Within r²SCAN+D3(BJ), MoS2 (molybdenum disulphide) (space group No. 187) is found to have a median energy of optical transitions of 4.187 eV.
Within DFT-PBEsol, LaBiIn2O6 (space group Pmn21) (+1% biaxial strain in the (010) plane, other dimensions held) is found to have a median energy of optical transitions of 6.188 eV, a strain energy per atom of 2.320 meV/atom and a mean biaxial stress (tension positive) of 3.054 GPa.
Within DFT-r2SCAN, In2AlBN4 (space group Amm2) is found to have a median energy of optical transitions of 6.367 eV.
Within DFT (LDA), 2H delafossite silver aluminum oxide (ε_biax = +2.4% in the (11-20) plane) is found to have a median energy of optical transitions of 4.599 eV, a strain energy per atom of 16.76 meV/atom and a mean biaxial stress (tension positive) of 10.06 GPa.
Ga2SiSe (space group No. 122) (under +1.5% shear between [100] and [001]) was studied in DFT-PBEsol, where its median energy of optical transitions equals 3.351 eV, its strain energy per atom equals 0.699 meV/atom and its shear stress component equals 0.649 GPa.
BiF3 (bismuth fluoride) (space group No. 194) was studied in HSE06+BSE, where its median energy of optical transitions equals 7.184 eV.
Within DFT-HSE06, YbFCl (space group No. 129) is found to have a median energy of optical transitions of 12.40 eV.
Within DFT-PBEsol, CuSrSF (space group No. 129) (-2.4% [001] uniaxial strain) is found to have a median energy of optical transitions of 5.914 eV, a strain energy per atom of 2.252 meV/atom and a tension-positive uniaxial stress of -1.676 GPa.
SnMg3Si2O8 (space group No. 12) was studied in BEEF-vdW, where its median energy of optical transitions equals 8.430 eV.
CS2 (carbon disulphide) (space group No. 64) (ε_biax = -2.4% in the (001) plane) was studied in r²SCAN+rVV10, where its median energy of optical transitions equals 4.333 eV, its strain energy per atom equals 0.245 meV/atom and its mean biaxial stress (tension positive) equals -0.099 GPa.
Within SCAN, AlInCu2Se4 (space group No. 42) is found to have a median energy of optical transitions of 4.494 eV.
Within DFT-PBEsol, ReRb3O4 (space group No. 44) (+2.4% [001] uniaxial strain, lateral dimensions fixed) is found to have a median energy of optical transitions of 6.597 eV, a strain energy per atom of 0.892 meV/atom and a tension-positive uniaxial stress of 0.677 GPa.